Simulation summary

formula & space group & theory & mean atomic volume [A^3/atom] \\
\hline
W$_{2}$Nb$_{2}$S$_{4}$Te$_{3}$Se & No. 6 & r²SCAN+rVV10 & 22.0 \\